First-principles data

With PET-MAD-S 1.6 (machine-learned potential), we obtain for Cs2InSb in Amm2 an isotropic shear modulus μ (Hill approximation) of 6.86 GPa, an E_VRH of 17.31 GPa, a Poisson's ratio νH in the Hill approximation of 0.261, a speed of sound (longitudinal, polycrystalline) of 2.213 km s⁻¹, a polycrystalline transverse sound velocity of 1.258 km s⁻¹ and a θD from elastic constants of 114.5 K. With DFT-r2SCAN, we obtain for AcSCl in F-43m (+1% biaxial strain in the (111) plane) a static εr of 12.2. Calculations on Be2Zn3CdSeS3Te2 in P1 with DFT-r2SCAN yield an average distance from S to its 4 nearest neighbors of 2.333 Å. Calculations on CrB-type NiB (-4.5% uniaxial strain along [010], other dimensions held) with DFT-r2SCAN yield an average DOS within approximately ±0.2 eV of the Fermi level of 0.271 states/eV per atom, a mean Fermi speed of 4.753 10⁵ m/s, a total energy per atom referenced to zero strain of 29.67 meV/atom and a stress along the uniaxial loading direction (positive for tension) of -28.58 GPa.